Calculated properties

Crystal	Space group	Functional	Volume per atom [Å^3/atom]
MgAmSi2O6	C2/c	r²SCAN	12
Sr2PtZn4Ge3	P-4m2	r²SCAN	20
C15HClF10N2O2	Cmc2_1	r²SCAN+rVV10	12
InLi2	Cmcm	r²SCAN	19
Ir4Ge5	P-4c2	r²SCAN	16
La2Ni2Zn3Al	Cm	r²SCAN	19
Ba2PdH6	Cmce	r²SCAN	14
Ba4PCl5	Immm	r²SCAN+rVV10	35